DFT results

- Ga-doped wurtzite Al0.83Sc0.17N with Ga on 16.7% of cation sites, fully relaxed Al32Sc8Ga8N48 supercell, one special quasi-random structure: r²SCAN (remark: the same calculation in r2SCAN+rVV10 missed its lab check) thickness-mode electromechanical coupling coefficient kt² 9.0 %
- additional F atom in a-Ti42Si8N50, in one cell, at the highest saddle of the easiest endless path, with nearby atoms Ti 1.97, Ti 2.01, N 2.15, N 2.25 Å away, without zero-point energy: r²SCAN (remark: not checked against measurements; for H in metallic glasses such barriers are mostly above the measured ones; a learned potential made the glass) permeation activation energy (per atom, referenced to gas-phase F2) -1.80 eV, activation energy for diffusion 3.07 eV
- alpha-quartz silica in P3_221, Ir at the Si position, lowest-energy structure taken separately for each charge: r²SCAN (remark: the supercell may bias an open shell's anisotropy; not checked against measurements) formation energy sensitivity to equibiaxial tensile strain in the (001) plane for the defect with charge 0, ∂E_form/∂ε -101 meV/%, strain derivative of the defect formation energy for uniaxial stress along [100] (tensile strain positive), charge state 0, minimum over defect orientations -62 meV/%, rate of change of the formation energy with uniaxial-stress tensile strain along [100], q = 0, highest value over orientations -6 meV/%
- Si(111), with one H on each top Si atom, etch step (*Si)3Si• + XeF2(g) → (*Si)3SiF + XeF(g) (the dangling bond taking F from XeF2), 1.15 nm² cell: RPBE//r2SCAN+rVV10 (remark: not checked against measurements; other bonds change too) energy of the adsorbed products relative to the separated reactants -5.18 eV
- gaseous Ru(C4H6), name: (butadiene)ruthenium: PBE0-D3(BJ)//ωB97X-D3(BJ) (remark: not checked against measurements) VIE 6.36 eV, IP_ad 6.29 eV, vertical electron affinity (VEA) 0.35 eV, AEA 0.38 eV, VDE of the anion 0.36 eV
- gaseous IrOBr⁺, doublet, cation of: bromooxoiridium: B2GP-PLYP-D3(BJ)//ωB97X-D3(BJ) (remark: spin-contaminated) ΔE_elec (quartet − doublet) 0.38 eV
- reaction C2* → 2 C* on Si-terminated tetragonal MoSi2(112): optB88-vdW//rev-vdW-DF2 (remark: the same calculation in rev-vdW-DF2 missed its lab check; the surface itself rearranges; a much lower path may exist) E_TS − E_IS, with the adsorbed reactant as initial state 1.98 eV
- Ru in P63/mmc, Sn on Ru's site at the I1 stacking fault on (0001): RPBE on r2SCAN geometries (remark: not checked against measurements; the reference site may not be converged) E_seg at the site nearest the fault plane, negative for binding -0.504 eV
- an O vacancy in amorphous Ga-Zn oxide (Ga:Zn = 1:5), mean over 7 sites with 1 Ga + 2 Zn around the O site: HSE (remark: a learned potential made the glass; not checked against measurements) E_m,min for one vacancy hop, q = +2 0.74 eV
- isolated neutral Cl–Y atom pair, lowest state identified, spin-unrestricted SCF: scalar-relativistic r2SCAN net unpaired electron count at an internuclear distance of 2 Å 0.00, net unpaired electron count at an internuclear distance of 2.2 Å 0.00
- gas-phase dissociative electron attachment e⁻ + Ir(OMe)3 → Ir(OMe)2 + OCH3⁻: B2GP-PLYP-D3(BJ)//ωB97X-D3(BJ) (remark: not checked against measurements; a ground state's spin is unsure) reaction threshold energy from thermochemistry at 0 K 1.33 eV
- formation of adsorbed CH3CHCH2 from Co(CH2CHCH2)* and H*, leaving Co*, on Al/Co-terminated CoAl(110): harmonic transition-state theory on rev-vdW-DF2 (remark: this method missed its lab check on barriers; the program warned about an electronic state) log10 of the forward reaction rate per site in s⁻¹ at unit coverages and 200 °C -2.0, log10 of the forward reaction rate per site in s⁻¹ at unit coverages and 300 °C 0.5, log10 of the forward reaction rate per site in s⁻¹ at unit coverages and 400 °C 2.2, log10 of the reverse rate constant in s⁻¹ at 300 °C, per site at unit coverages 3.8
- Ti-doped tetragonal HfO2 (P42/nmc) with 9.38% of the cation sites substituted, fully relaxed Hf29Ti3O64 supercell, one special quasi-random structure: DFT-LDA (remark: not checked against measurements; the tetragonal cell is distorted, and is tetragonal only on average; the cell is held, and may deform if free) average ion-clamped dielectric constant ε_∞ 5.32
- gaseous Ge(SH)2, name: bis(sulfanyl)germanium: ωB97X-D3(BJ) net Hirshfeld charge on the Ge atom 0.21 e, net Hirshfeld charge of each SH group -0.10 e
- adsorbate-free Rh (111) facet, surface Rh atom (bonded to H and 9 Rh, and to C and B of the adsorbate; 0.1 Å above the adsorbate-free surface's top heavy atom; one of 3 alike) beside intact adsorbed BMe3, surface concentration Γ = 1.01 nm⁻²: RPBE ΔSCF on r2SCAN+rVV10 geometries (remark: its lab check passed, but had no case like this) binding energy E_b of the rhodium 3d5/2 level with respect to the Fermi energy after calibration to one experimental line 307.01 eV, Rh 3d5/2 binding energy shift relative to the substrate peak -0.21 eV
- reaction Ir(chd)* → Ir* + chd* on Ir(211), chd: 1,3-cyclohexadiene: optB88-vdW//rev-vdW-DF2 (remark: the same calculation in rev-vdW-DF2 missed its lab check; the barrier may be far too high, as the path may not begin at the reactant's lowest pose; DFT didn't follow the whole path) E_TS − E_IS, with the adsorbed reactant as initial state 0.80 eV